Mg5LaY2 (I4/mmm), neutral Y vacancy, 40-atom cell, from the pure elements by LDA (remark: doubtful: it includes the strain energy of another functional's geometry) -> defect formation energy 1.49 eV
La<sub>2</sub>Zn<sub>3</sub>MnGe<sub>4</sub> (P-4m2, no. 115), neutral interstitial hydrogen atom (H<sub>i</sub>), 30-atom host supercell, chemical potentials taken from the elemental phases by PBEsol -> defect formation energy 0.04 eV
La<sub>4</sub>Zn<sub>3</sub>Bi<sub>8</sub> (Fmm2, no. 42), neutral zinc antisite on the bismuth site (Zn<sub>Bi</sub>) (site 2 of 3), 30-atom host supercell, chemical potentials taken from the elemental phases by MACE-MPA-0 (machine-learned potential) -> defect formation energy 1.00 eV
Ti3Co2Pd2As4 (Pm), neutral Pd vacancy (10-fold site), 33-atom cell, from the pure elements by PBEsol -> defect formation energy 1.09 eV
CaH<sub>2</sub>CdO<sub>2</sub>Cl<sub>2</sub> (P3m1, no. 156), neutral cadmium antisite on the calcium site (Cd<sub>Ca</sub>), 32-atom host supercell, chemical potentials taken from the elemental phases by PBEsol -> defect formation energy 4.18 eV
SrPtAl<sub>6</sub> (P4/mmm, no. 123), neutral strontium self-interstitial (Sr<sub>i</sub>), 32-atom host supercell, chemical potentials taken from the elemental phases by PET-OMat-S (machine-learned potential) -> defect formation energy 2.22 eV
La<sub>2</sub>Co<sub>3</sub>PtAs<sub>4</sub> (P-4m2, no. 115), neutral cobalt antisite on the arsenic site (Co<sub>As</sub>) (site 2 of 3), 30-atom host supercell, chemical potentials taken from the elemental phases by PET-OMat-S (machine-learned potential) -> defect formation energy 1.59 eV
Pb<sub>4</sub>CdS<sub>5</sub> (Immm, no. 71), neutral vacancy on the lead sublattice (V<sub>Pb</sub>) (site 2 of 2), 30-atom host supercell, chemical potentials taken from the elemental phases by r2SCAN -> defect formation energy 2.52 eV
Mg<sub>3</sub>Zn<sub>4</sub>S<sub>2</sub>Se<sub>5</sub> (R3m, no. 160), neutral vacancy on the magnesium sublattice (V<sub>Mg</sub>) (next to 3 S and 1 Se), 42-atom host supercell, chemical potentials taken from the elemental phases by MACE-MPA-0 (machine-learned potential) -> defect formation energy 4.71 eV
Mg2CdZnTe4 (Pmm2), neutral Zn-on-Te antisite (next to 2 Cd and 2 Mg), 32-atom cell, from the pure elements by SG4 -> defect formation energy 3.31 eV
CaYPd<sub>8</sub>B<sub>2</sub> (P-31m, no. 162), neutral yttrium antisite on the palladium site (Y<sub>Pd</sub>) (13-fold site), 36-atom host supercell, chemical potentials taken from the elemental phases by PET-MAD-S 1.6 (machine-learned potential) -> defect formation energy 0.52 eV
Mg<sub>3</sub>HgS<sub>4</sub> (Cmmm, no. 65), neutral mercury antisite on the sulfur site (Hg<sub>S</sub>) (next to 2 Hg and 4 Mg), 32-atom host supercell, chemical potentials taken from the elemental phases by HSE06 (remark: doubtful: it includes the strain energy of another functional's geometry) -> defect formation energy 3.47 eV
Hf<sub>2</sub>RuGe<sub>2</sub> (P4/mbm, no. 127), neutral vacancy on the hafnium sublattice (V<sub>Hf</sub>), 30-atom host supercell, chemical potentials taken from the elemental phases by mBEEF (remark: doubtful: it includes the strain energy of another functional's geometry) -> defect formation energy 3.04 eV
GaAl3P3Sb (P3m1), neutral Ga vacancy, 32-atom cell, from the pure elements by HSE06 (remark: doubtful: it includes the strain energy of another functional's geometry) -> defect formation energy 4.22 eV
FePt<sub>2</sub>Ni<sub>5</sub> (Cmmm, no. 65), neutral vacancy on the nickel sublattice (V<sub>Ni</sub>) (site 3 of 3), 32-atom host supercell, chemical potentials taken from the elemental phases by PBEsol -> defect formation energy 1.22 eV
BiSb<sub>2</sub>Te<sub>3</sub> (P-3m1, no. 164), neutral vacancy on the tellurium sublattice (V<sub>Te</sub>) (next to 3 Bi and 3 Sb), 48-atom host supercell, chemical potentials taken from the elemental phases by rVV10 -> defect formation energy 1.82 eV
W<sub>3</sub>Mo<sub>3</sub>Ni<sub>2</sub> (P4mm, no. 99), neutral vacancy on the nickel sublattice (V<sub>Ni</sub>) (next to 8 Mo and 4 W), 32-atom host supercell, chemical potentials taken from the elemental phases by r2SCAN -> defect formation energy 2.95 eV
TiW<sub>2</sub>MoAl<sub>12</sub> (Pmm2, no. 25), neutral molybdenum antisite on the tungsten site (Mo<sub>W</sub>) (site 2 of 2), 32-atom host supercell, chemical potentials taken from the elemental phases by rev-vdW-DF2 (remark: doubtful: it includes the strain energy of another functional's geometry) -> defect formation energy -0.67 eV
Pd<sub>3</sub>Au<sub>4</sub>AgSn<sub>8</sub> (P-3m1, no. 164), neutral silver antisite on the gold site (Ag<sub>Au</sub>) (next to 1 Ag, 1 Pd and 6 Sn), 48-atom host supercell, chemical potentials taken from the elemental phases by SevenNet-0 (machine-learned potential) -> defect formation energy 0.40 eV
SrCaGa4 (F-43m), neutral Ca vacancy, 48-atom cell, from the pure elements by optB88-vdW (remark: doubtful: it includes the strain energy of another functional's geometry) -> defect formation energy 1.42 eV
Ga<sub>8</sub>P<sub>2</sub>As<sub>3</sub>Sb<sub>3</sub> (P3m1, no. 156), neutral antimony self-interstitial (Sb<sub>i</sub>), 48-atom host supercell, chemical potentials taken from the elemental phases by LDA (remark: doubtful: it includes the strain energy of another functional's geometry) -> defect formation energy 2.95 eV
ZrTiSe2Te2 (P3m1), neutral Te vacancy (next to 3 Zr), 24-atom cell, from the pure elements by PET-OMAD-S (machine-learned potential) (remark: doubtful: it includes the strain energy of another functional's geometry) -> defect formation energy 2.52 eV
In<sub>6</sub>GaP<sub>4</sub>As<sub>3</sub> (P1, no. 1), neutral indium antisite on the phosphorus site (In<sub>P</sub>) (site 3 of 4), 28-atom host supercell, chemical potentials taken from the elemental phases by r2SCAN+D3(BJ)-ATM (remark: doubtful: it includes the strain energy of another functional's geometry) -> defect formation energy 2.43 eV
BaAg<sub>2</sub>Al<sub>2</sub> (I4/mmm, no. 139), neutral vacancy on the barium sublattice (V<sub>Ba</sub>), 25-atom host supercell, chemical potentials taken from the elemental phases by LDA (remark: doubtful: it includes the strain energy of another functional's geometry) -> defect formation energy 3.98 eV
Cu<sub>4</sub>Zn<sub>3</sub> (I4/mmm, no. 139), neutral vacancy on the copper sublattice (V<sub>Cu</sub>) (next to 8 Cu and 6 Zn), in the zinc-rich limit, using a cell of 35 atoms by r2SCAN -> defect formation energy 0.40 eV
ScTaRuIr (F-43m, no. 216), neutral vacancy on the tantalum sublattice (V<sub>Ta</sub>), 32-atom host supercell, chemical potentials taken from the elemental phases by r2SCAN -> defect formation energy 0.76 eV
Ca3SbBr3 (Pm-3m), neutral Sb interstitial, 28-atom cell, from the pure elements by r2SCAN -> defect formation energy 2.87 eV
SrCa<sub>2</sub>LaNi (P4/mmm, no. 123), neutral vacancy on the nickel sublattice (V<sub>Ni</sub>), 30-atom host supercell, chemical potentials taken from the elemental phases by r2SCAN -> defect formation energy 0.45 eV
Ti<sub>2</sub>GaC (R-3m, no. 166), neutral vacancy on the gallium sublattice (V<sub>Ga</sub>), 64-atom host supercell, chemical potentials taken from the elemental phases by HSE06 (remark: doubtful: it includes the strain energy of another functional's geometry) -> defect formation energy 2.33 eV
Sr<sub>2</sub>LaInTe<sub>4</sub> (P2/m, no. 10), neutral lanthanum antisite on the strontium site (La<sub>Sr</sub>) (site 1 of 2), 32-atom host supercell, chemical potentials taken from the elemental phases by WC (remark: doubtful: it includes the strain energy of another functional's geometry) -> defect formation energy 0.33 eV
Mn<sub>5</sub>Co<sub>6</sub>Si (Immm, no. 71), neutral silicon antisite on the manganese site (Si<sub>Mn</sub>) (site 1 of 3), 24-atom host supercell, chemical potentials taken from the elemental phases by PBEsol -> defect formation energy -1.54 eV
Zr<sub>5</sub>NbCN<sub>5</sub> (P4/mmm, no. 123), neutral vacancy on the zirconium sublattice (V<sub>Zr</sub>) (next to 1 C and 5 N), 48-atom host supercell, chemical potentials taken from the elemental phases by SevenNet-0 (machine-learned potential) -> defect formation energy 3.83 eV